Calculated properties

At the hybrid DFT (HSE06) level, Pt₂PbSn (space group Fdd2) shows a volume of 21.1 Å³ per atom.

At the DFT (PBEsol) level, ordered Hf₀.₅Zr₀.₅O₂ (space group P-4m2) (+2.4% equibiaxial strain in (001)) shows a strain normal to the (001) plane of -0.893 %.